Si0.5Ge0.5(100), with OH on each dimer's Si and H on its Ge, on alternate sides of the row, etch step (*GeH)(*Si)2Si(OH) + HF(g) + HF(g) → (*Si)2SiF(OH) + *GeH2 + HF(g) (HF breaking the Si-Ge dimer bond, with a second HF as the proton's relay), at the Si that starts bonded to O at 1.66, Si at 2.35, Si at 2.36 and Ge at 2.47 Å, whose 2.47 Å bond breaks, 1.22 nm² cell by transition-state theory on HSE06-D3(BJ)//r²SCAN+rVV10 (remark: r2SCAN+rVV10 missed its lab check on barriers; a higher saddle may lie on the way; one random arrangement of the alloy) => log10 of the rate constant of crossing the barrier in s⁻¹ (from the adsorbed state, 25 °C) -14.5, log10 of the rate constant of crossing the barrier in s⁻¹ (from the adsorbed state, 250 °C) -2.9, log10 of the rate constant of crossing the barrier in s⁻¹ (from the adsorbed state, 600 °C) 3.4